Zn₃O(SO₄)₂ (zinc oxysulfate) (No. 11) by r²SCAN (remark: has imaginary modes) -> static permittivity 10
CaCuAs (No. 194) by HSE06+SOC -> undoped conductivity over relaxation time (300 K) 0.00033 ×10¹⁸ per Ω m s, undoped conductivity over relaxation time (600 K) 0.088 ×10¹⁸ per Ω m s, undoped conductivity over relaxation time (900 K) 0.77 ×10¹⁸ per Ω m s